{"formula": "NbRhCoGa", "sg": "F4̄3m, cubic", "case": "point defect Zn_Ga, 1 out of 8", "xc": "r²SCAN", "lattice constant a [Å]": 6.095, "mean distance from the doped site to its 8 nearest neighbours [Å]": 2.648, "change in volume per atom [%]": -0.229}